Q: What does transition-state theory on ωB97M-V//r2SCAN+rVV10 give for H2O adsorbed on a full inhibitor layer of pivalic acid (bound by tBuCOOH + OH* → C5H9O2* + H2O; 3.3 per nm²) on a-HfO2 slab with 6.7 surface OH per nm² (1.19 nm² cell, gas at 10 Pa) (remark: r2SCAN+rVV10 missed its lab check on layers' densities and losses; includes a rearrangement of the surface; one patch of a glass that a learned potential made)?
A: The log10 of the equilibrium fractional coverage by the intact molecule at 250 °C, ignoring reactions is -3.9.

Task: estimate the transition-state theory on rev-vdW-DF2//r2SCAN+rVV10 result for the reaction O-H* + RuCp2 → O-Ru(C5H5)* + CpH (RuCp2 = bis(cyclopentadienyl)ruthenium) on a-Si2N2O (NH2: 1.7 nm⁻², OH: 3.4 nm⁻², NH: 3.4 nm⁻²) (1.18 nm² cell, gas at 10 Pa) (remark: not checked against measurements; its edge-sharing tetrahedra may be unusually reactive; one patch of a glass that a learned potential made; the slab has a lower form).
Answer: Ea,des of the gaseous product at 250 °C (Arrhenius) 1.47 eV and log10 of the first-order rate constant for desorption of the gaseous product in s⁻¹ at 250 °C 4.8

Task: estimate the optB88-vdW//r2SCAN+rVV10 result for the reaction O-H* + Co(iPr-amd)2 → O-Co(iPr-amd)* + HiPr-amd (Co(iPr-amd)2 = bis(N,N'-diisopropylacetamidinato)cobalt) at a full inhibitor layer of (dimethylamino)trimethylsilane (bound by SiMe3(NMe2) + H* → SiC3H9* + C2H7N; 0.7 per nm²) on methylated amorphous SiO2 (a model of SiOCH), with 2.8 Si-CH3 and 1.4 OH per nm² (1.45 nm² cell) (remark: not checked against measurements; its electronic state is in doubt; one patch of a glass that a learned potential made; the slab may have a lower form).
Answer: final-state energy with products adsorbed, relative to reactants at infinite separation -1.40 eV

Task: estimate the r2SCAN+rVV10 result for the reaction O-H* + Ru(tmm)(CO)3 → O-Ru(CO)3(tmm·H)* (Ru(tmm)(CO)3 = tricarbonyl(trimethylenemethane)ruthenium) at a full inhibitor layer of butylphosphonic acid (bound by BuPO3H2 → PC4H10O3* + H*; 2.8 per nm²), less one molecule per cell, on model of the native oxide film on cobalt, wurtzite CoO(0001) with bridging OH at a surface density of 5.7 nm⁻² (1.40 nm² cell) (remark: the reference layer relaxed to a lower form).
Answer: reacting H–C bond distance at the saddle point 1.22 Å, reacting Ru–O bond distance at the saddle point 3.14 Å, reacting O–H bond distance at the saddle point 1.55 Å and reacting Ru–C bond distance at the saddle point 2.50 Å